Computed values

Formula  Space group  Theory  Net magnetic moment [μB per atom]
Zn2VO4  P4122  r2SCAN+U  0.00
AgAu2F12  P-1, No. 2  r2SCAN+rVV10  0.00
FeNa3O3  P21/c, No. 14  r2SCAN+U  0.00
MgNiO6Ti2  R3, No. 146  r2SCAN+U  0.00